DFT results

Task: estimate the DFT-r2SCAN result for an O atom (bonded to 3 In and 1 Zn at 2.06 to 2.36 Å) in non-crystalline In–Ga–Zn oxide with [In]:[Ga]:[Zn] = 3:1:1 (defect-free, quenched sample 1) (remark: such values missed their lab check; a learned potential made the glass).
Answer: ¹⁷O NMR quadrupolar coupling parameter C_Q 2.07 MHz and EFG tensor asymmetry 0.83

Q: What does LAK on r2SCAN geometries give for an O atom (bonded to 1 In and 2 Zn; 2.81 Å from the defect) at an O vacancy holding two H (charge +2; as one H on metal and a hydroxyl; the missing O was bonded to 3 In; nearest metals In at 2.0 Å, In at 2.3 Å, In at 2.6 Å, In at 2.9 Å and In at 3.3 Å) in non-crystalline In–Ga–Zn oxide with [In]:[Ga]:[Zn] = 5:1:6 (remark: such values missed their lab check; a learned potential made the glass; the sign means little, as η is near 1)?
A: The ¹⁷O NMR quadrupolar coupling parameter C_Q is -2.93 MHz.

Task: estimate the HSE06 on r2SCAN geometries result for an O atom (bonded to 2 In and 2 Ga; to 2 In and 1 Ga without the defect; 3.88 Å from the defect) at an O vacancy holding one H (charge -1; as H on metal; the missing O was bonded to 1 Ga and 2 Zn; nearest metals Zn at 1.3 Å, Zn at 1.6 Å, Ga at 1.7 Å, In at 3.1 Å and Zn at 3.5 Å) in underdense amorphous InGaZnO₄ of density 5.24 g/cm³ (remark: such values missed their lab check; a learned potential made the glass; metals trap two of the electrons, and in HSE06 such forms are almost never as stable as charge +1).
Answer: ¹⁷O NMR quadrupolar coupling parameter C_Q 3.72 MHz

Task: estimate the HSE06 on r2SCAN geometries result for an O atom (bonded to 1 In, 1 Ga and 1 Zn at 1.83 to 2.21 Å) in amorphous In-Ga-Zn oxide (In:Ga:Zn = 3:1:2) (defect-free, quenched sample 1) (remark: such values missed their lab check; a learned potential made the glass).
Answer: ¹⁷O NMR quadrupolar coupling parameter C_Q 3.30 MHz

Task: estimate the LAK on r2SCAN geometries result for an O atom (bonded to 2 In and 1 Ga; 2.80 Å from the defect) at an O vacancy (charge +2; the missing O was bonded to 2 In and 1 Ga; nearest metals In at 2.2 Å, In at 2.2 Å, Ga at 2.3 Å, Ga at 3.5 Å and Ga at 3.5 Å) in amorphous In-Ga oxide (In:Ga = 1:1) (remark: such values missed their lab check; a learned potential made the glass).
Answer: ¹⁷O NMR quadrupolar coupling parameter C_Q 5.47 MHz

Q: What does LAK on r2SCAN geometries give for an O atom (bonded to 4 In; to 3 In without the defect; 3.53 Å from the defect) at interstitial H (charge -1; as a hydroxyl; nearest metals In at 2.8 Å, In at 2.8 Å, In at 2.9 Å, In at 3.0 Å and In at 3.1 Å) in amorphous In-Ga-Zn oxide (In:Ga:Zn = 2:1:1) (remark: such values missed their lab check; a learned potential made the glass; it may ionize in a larger cell; metals trap two of the electrons, and in HSE06 such forms are almost never as stable as charge +1; includes a lasting rearrangement of the glass)?
A: The ¹⁷O NMR quadrupolar coupling parameter C_Q is 2.37 MHz.

Q: What does LAK on r2SCAN geometries give for an O atom (bonded to 2 In, 1 Ga and 1 Zn; 2.85 Å from the defect) at an O vacancy holding one H (charge +1; as H on metal; the missing O was bonded to 2 In, 1 Ga and 1 Zn; nearest metals In at 2.1 Å, Ga at 2.1 Å, In at 2.2 Å, Zn at 2.4 Å and Zn at 3.4 Å) in non-crystalline In–Ga–Zn oxide with [In]:[Ga]:[Zn] = 4:1:1 (remark: such values missed their lab check; a learned potential made the glass)?
A: The ¹⁷O NMR quadrupolar coupling parameter C_Q is -4.13 MHz.

Task: estimate the DFT-r2SCAN result for an O atom (bonded to 2 In and 1 Zn; 1.67 Å from the defect) at interstitial H (charge -1; as a hydroxyl; nearest metals Zn at 2.5 Å, Zn at 2.5 Å, Zn at 2.6 Å, In at 2.6 Å and In at 2.6 Å) in non-crystalline In-Zn oxide of metal composition In:Zn = 1:1 (remark: such values missed their lab check; a learned potential made the glass; metals trap two of the electrons, and in HSE06 such forms are almost never as stable as charge +1).
Answer: ¹⁷O NMR quadrupolar coupling parameter C_Q 3.89 MHz and EFG tensor asymmetry 0.73